Calculated properties

## Ca2YAg2 [P4/mbm]
DFT (r2SCAN) results
resistivity × MFP, worst axis: 41.6 ×10⁻¹⁶ Ω m²

## Co17Y2H3 [R-3m]
DFT (r2SCAN) results
resistivity × MFP, worst axis: 21.4 ×10⁻¹⁶ Ω m²
spin polarisation of the current: 81 %

## LaZn2 [P-62m]
DFT (r2SCAN) results
resistivity × MFP, worst axis: 28.0 ×10⁻¹⁶ Ω m²

## Ga2Cu3Pt3 [Pmmm]
DFT (r2SCAN) results
resistivity × MFP, worst axis: 21.1 ×10⁻¹⁶ Ω m²

## Zn3CuPd6 [P2_1/m]
DFT (r2SCAN) results
resistivity × MFP, worst axis: 22.7 ×10⁻¹⁶ Ω m²

## Tl4Au3Rb [P4/mmm]
DFT (r2SCAN) results
resistivity × MFP, worst axis: 28.8 ×10⁻¹⁶ Ω m²

## AgCa2Ba [Cmcm]
DFT (r2SCAN) results
resistivity × MFP, worst axis: 27.9 ×10⁻¹⁶ Ω m²
spin polarisation of the current: 7 %

## BaSi (barium monosilicide) [Pnma]
DFT (r2SCAN) results
resistivity × MFP, worst axis: 138 ×10⁻¹⁶ Ω m²

## Ni9Mg2P3 [C2/c]
DFT (r2SCAN) results
resistivity × MFP, worst axis: 30.8 ×10⁻¹⁶ Ω m²

## AlHf3B4 [Pmmm]
DFT (r2SCAN) results
resistivity × MFP, worst axis: 26.6 ×10⁻¹⁶ Ω m²

## Al5AuSc6 [Cmmm]
DFT (r2SCAN) results
resistivity × MFP, worst axis: 37.2 ×10⁻¹⁶ Ω m²

## SnGa14Mg [Amm2]
DFT (r2SCAN) results
resistivity × MFP, worst axis: 17.2 ×10⁻¹⁶ Ω m²

## Zn10Ag2Mg [Fmmm]
DFT (r2SCAN) results
resistivity × MFP, worst axis: 15.5 ×10⁻¹⁶ Ω m²

## ZnPt6Nb [P4/mmm]
DFT (r2SCAN) results
resistivity × MFP, worst axis: 19.0 ×10⁻¹⁶ Ω m²

## Au5Ag2Ge2 [P-1]
DFT (r2SCAN) results
resistivity × MFP, worst axis: 33.5 ×10⁻¹⁶ Ω m²

## Ga2CoLa5 [Pbam]
DFT (r2SCAN) results
resistivity × MFP, worst axis: 40.1 ×10⁻¹⁶ Ω m²

## V5Sb4 [I4/m]
DFT (r2SCAN) results
resistivity × MFP, worst axis: 177 ×10⁻¹⁶ Ω m²
spin polarisation of the current: -39 %

## Zn2Ni8As [Immm]
DFT (r2SCAN) results
resistivity × MFP, worst axis: 18.6 ×10⁻¹⁶ Ω m²

## Sc4CoIr2Zn [R-3m]
DFT (r2SCAN) results
resistivity × MFP, worst axis: 56.3 ×10⁻¹⁶ Ω m²

## Sc2Co2Ga3 [C2/m]
DFT (r2SCAN) results
resistivity × MFP, worst axis: 23.1 ×10⁻¹⁶ Ω m²

## Ca2AuIn7 [P-4m2]
DFT (r2SCAN) results
resistivity × MFP, worst axis: 83.7 ×10⁻¹⁶ Ω m²

## PtZnSr2O6 [C2/m]
DFT (r2SCAN) results
resistivity × MFP, worst axis: 49.5 ×10⁻¹⁶ Ω m²
spin polarisation of the current: -100 %

## AgSeS [P2/m]
DFT (r2SCAN) results
resistivity × MFP, worst axis: 17.5 ×10⁻¹⁶ Ω m²

## BaPtAs2 [P2/m]
r2SCAN+rVV10 results
resistivity × MFP, worst axis: 116 ×10⁻¹⁶ Ω m²

## Al2GaIr2NiZr3 [Amm2]
DFT (r2SCAN) results
resistivity × MFP, worst axis: 68.5 ×10⁻¹⁶ Ω m²

## ScTi2Mo [P4/mmm]
DFT (r2SCAN) results
resistivity × MFP, worst axis: 17.3 ×10⁻¹⁶ Ω m²
spin polarisation of the current: 37 %

## ZnPt4La2Sb3 [P-4m2]
DFT (r2SCAN) results
resistivity × MFP, worst axis: 29.7 ×10⁻¹⁶ Ω m²

## Nb2ZrSb [Cmcm]
DFT (r2SCAN) results
resistivity × MFP, worst axis: 55.9 ×10⁻¹⁶ Ω m²

## Ir3NiLa2Sb4 [P-4m2]
DFT (r2SCAN) results
resistivity × MFP, worst axis: 32.7 ×10⁻¹⁶ Ω m²

## Ga2Ni4Ti3 [P-3m1]
DFT (r2SCAN) results
resistivity × MFP, worst axis: 22.0 ×10⁻¹⁶ Ω m²

## Ir2Y3 [R-3]
DFT (r2SCAN) results
resistivity × MFP, worst axis: 47.0 ×10⁻¹⁶ Ω m²

## ordered Zr0.5Ti1.5Mn [P4/mmm]
DFT (r2SCAN) results
resistivity × MFP, worst axis: 27.4 ×10⁻¹⁶ Ω m²
spin polarisation of the current: -20 %